When a surface Ru atom (bonded to H and 9 Ru, and to N of the adsorbate; level with the adsorbate-free surface's top heavy atom) beside reacted Co(CO)3(NO) (turned into C3HCoNO4 (with H from the slab, on H and Ru)) on Ru(0001), with a full layer of H in fcc hollows (coverage 0.99 per nm²) is calculated with r²SCAN+rVV10 (remark: other products may be lower), the bonded Ru–H distance is 1.93 Å, the lower end of the Ru–Ru bond-length range is 2.59 Å, the largest bond length d(Ru–Ru) is 2.74 Å and the Ru–N bond length to the adsorbate is 2.08 Å.

We ran r²SCAN+rVV10 on a surface Ru atom (bonded to H, 6 Al and 4 Ru; 0.1 Å above the adsorbate-free surface's top heavy atom; one of 2 alike) beside adsorbed atomic H on clean RuAl(110) slab (coverage 1.00 per nm²) and found that its bonded Ru–H distance is 1.80 Å, its shortest Ru–Al bond length is 2.58 Å, its longest Ru–Al bond length is 2.61 Å, its lower end of the Ru–Ru bond-length range is 2.94 Å and its largest bond length d(Ru–Ru) is 3.01 Å.